- Mo(PhEt) adsorbed on Mo(110) precovered with 8.0 O per nm², 1.12 nm² cell, PhEt: ethylbenzene: RPBE//rev-vdW-DF2 (remark: the same calculation in rev-vdW-DF2 missed its lab check on clean surfaces) energy of formation from Mo(s), CH4(g) and H2(g) 9.27 eV
- cyclic fragment cyclo[CH(SiH)CHCHCHCH] adsorbed on Si-terminated MoSi2(112) in its tetragonal form: RPBE//rev-vdW-DF2 (remark: the same calculation in rev-vdW-DF2 missed its lab check; the surface itself rearranges) formation energy referenced to gas-phase SiH4, CH4 and H2 6.36 eV
- CCHCHC on O/Rh(111) at an O precoverage of 6.0 atoms/nm², 1.01 nm² cell: r²SCAN+rVV10//rev-vdW-DF2 (remark: the same calculation in rev-vdW-DF2 missed its lab check on clean surfaces; the slab's lower magnetic state isn't used) formation energy with CH4(g) and H2(g) as reference states 5.16 eV, ΔE_ads relative to the clean surface (positive = weaker adsorption) 0.83 eV
- O interstitial in an amorphous In-Zn mixed oxide (In:Zn = 2:1 by moles of metal), at a site where it rests at charge 0 as a peroxide ion, with O bonded to In at 2.17 Å, In at 2.18 Å, and O bonded to In at 2.14 Å, In at 2.26 Å, Fermi level at the conduction band minimum, against ½O2: HISS (remark: a learned potential made the glass; not checked against measurements, and a related check on crystals missed; a single hole may be bound too weakly; one site in one model) E^f (q = -1) 0.07 eV
- indium on the aluminum site near the interface of a-Al2O3 on a-InGaZnO4, 0.2 Å into the amorphous InGaZnO4 from interface 1, at a site bonded to 5 O, Fermi level at the VBM of amorphous InGaZnO4, against tetragonal In and fcc Al: r²SCAN (remark: one site in one model; not checked against measurements) defect formation energy E_f for q = +2 4.04 eV, defect formation energy E_f for q = +1 4.48 eV, defect formation energy E_f for q = 0 4.61 eV
- a-In-Ga-Zn-O (In:Ga:Zn = 2:1:3) containing an F_i defect, at a site where it rests at charge -1 as a fluoride ion, with F bonded to Zn at 2.13 Å, Zn at 2.21 Å, In at 2.21 Å, Fermi level at the conduction band minimum, against ½F2: HSE06 (relaxed in HSE06) (remark: a learned potential made the glass; not checked against measurements; one site in one model) E^f (q = -1) -3.18 eV
- zinc on the hafnium site near the interface of a-HfO2 on a-In3GaZn2O8, 5.8 Å into the amorphous HfO2 from interface 2, at a site bonded to 6 O, Fermi level at the VBM of amorphous In3GaZn2O8, against hcp Zn and hcp Hf: r²SCAN (remark: one site in one model; not checked against measurements) defect formation energy E_f for q = 0 9.49 eV, defect formation energy E_f for q = -1 9.82 eV, defect formation energy E_f for q = -2 10.26 eV
- Al(CH3CH(CH2)CH3)I on the Al-terminated Al3Ti(110) surface: optB88-vdW//rev-vdW-DF2 (remark: the same calculation in rev-vdW-DF2 missed its lab check; some starts fell apart, so it may be short-lived) formation energy ΔEf with respect to solid aluminum and gaseous CH4, HI and H2 -0.09 eV
- N on O's site in amorphous InGaZnO4 of low density (5.53 g/cm³), mean over sites, Fermi level at the conduction band minimum, against ½N2 and ½O2: HISS (remark: a learned potential made the glass; not checked against measurements, and a related check on crystals missed; a single hole may be bound too weakly) E^f (q = 0) 4.78 eV
- SiI2CH2CHCH2 adspecies on the Si-terminated (011) surface of PtSi (cell axes b < a < c): RPBE//rev-vdW-DF2 (remark: the same calculation in rev-vdW-DF2 missed its lab check) formation energy w.r.t. CH4(g) + SiH4(g) + HI(g) + H2(g) 0.95 eV
- an O vacancy near the interface of amorphous SiO2 on amorphous InGaZnO4, 4.1 Å into the amorphous SiO2 from interface 1, at a site bonded to 2 Si, Fermi level at the VBM of amorphous InGaZnO4, against O2 molecules: r²SCAN (remark: one site in one model; not converged with the cell's size; not checked against measurements) defect formation energy E_f for q = +2 1.52 eV, defect formation energy E_f for q = +1 3.83 eV
- SiI2OC(CH3)(CHC(CH3)(O)) adsorbed on Si-terminated MnP-type RhSi(011) (axes b < a < c): optB88-vdW//rev-vdW-DF2 (remark: the same calculation in rev-vdW-DF2 missed its lab check) formation energy referenced to gas-phase CH4, H2O, SiH4, HI and H2 -0.10 eV
- SiClI2(ads) on CoSi2(110) with Co/Si termination: rev-vdW-DF2 (remark: this method missed its lab check; some starts fell apart, so it may be short-lived) formation energy w.r.t. HCl(g) + SiH4(g) + HI(g) + H2(g) -3.90 eV
- flake-C10 adsorbed on Ru(10-15), flake-C10: two fused rings of six bare carbon atoms: rev-vdW-DF2 (remark: this method missed its lab check) formation energy with CH4(g) and H2(g) as reference states 14.69 eV
- Co(CH2CHCH2)(ads) on CoSi(100) with Co/Si termination: rev-vdW-DF2 (remark: this method missed its lab check) energy of formation from Co(s), CH4(g) and H2(g) 2.37 eV
- cyclo[C(CH3)(NCH3)N(CH3)SiH] adsorbed on Ir(111): optB88-vdW//rev-vdW-DF2 (remark: the same calculation in rev-vdW-DF2 missed its lab check; a bond is so stretched that an adsorbate may be little more than its pieces; some starts fell apart, so it may be short-lived) formation energy w.r.t. CH4(g) + NH3(g) + SiH4(g) + H2(g) 1.85 eV
- H interstitial in an amorphous In-Ga mixed oxide (In:Ga = 1:5 by moles of metal), mean over sites, Fermi level at the conduction band minimum, against ½H2: HSE (remark: a learned potential made the glass; not checked against measurements; some of its traps are shallow in r2SCAN, and may ionise in a larger cell) E^f (q = -1) 0.52 eV
- N vacancy in the near-interface region of Si3N4 on polar-face GaN, 6.0 Å into the GaN from interface 2, the N face, (000-1), of GaN against Si3N4, at a site bonded to 4 Ga, Fermi level at the VBM of GaN, against N2 molecules: r²SCAN (remark: one site in one model; not checked against measurements) defect formation energy E_f for q = +1 1.89 eV, defect formation energy E_f for q = 0 4.26 eV, defect formation energy E_f for q = -1 6.80 eV
- a-In-Ga-Zn-O (In:Ga:Zn = 3:1:2) containing an O_i defect, at a site where it rests at charge 0 as a peroxide ion, with O bonded to Ga at 1.95 Å, Zn at 2.38 Å, and O bonded to Zn at 1.98 Å, In at 2.40 Å, In at 2.50 Å, Fermi level at the conduction band minimum, against ½O2: r²SCAN (remark: a learned potential made the glass; not checked against measurements, and a related check on crystals missed; one site in one model) E^f (q = 0) 0.38 eV
- PF2(ads) on CoAl(110) with Al/Co termination: optB88-vdW//rev-vdW-DF2 (remark: the same calculation in rev-vdW-DF2 missed its lab check) formation energy referenced to gas-phase HF, PH3 and H2 -2.90 eV
- SiN on the γ-TiAl(110) surface terminated by Al: RPBE//rev-vdW-DF2 (remark: the same calculation in rev-vdW-DF2 missed its lab check) formation energy referenced to gas-phase NH3, SiH4 and H2 -0.66 eV
- CH2CH on the (110) surface of tungsten: rev-vdW-DF2 (remark: this method missed its lab check) formation energy with CH4(g) and H2(g) as reference states 0.56 eV
- a-In-Ga-Zn-O (In:Ga:Zn = 2:1:1) containing an F_i defect, at a site where it rests at charge -1 as a fluoride ion, with F bonded to Zn at 2.02 Å, In at 2.13 Å, Fermi level at the conduction band minimum, against ½F2: DD-PBE0 (remark: a learned potential made the glass; not checked against measurements; one site in one model; includes a lasting rearrangement of the glass) E^f (q = -1) -3.17 eV
- oxygen vacancy (V_O) close to the interface between amorphous ZrO2 and amorphous Al2O3, 4.2 Å into the amorphous Al2O3 from interface 2, at a site bonded to 3 Al, Fermi level at the VBM of amorphous ZrO2, against O2 molecules: HISS (remark: one site in one model; includes a wider rearrangement of the stack; a lower structure may be missing; not checked against measurements) defect formation energy E_f for q = +2 -3.47 eV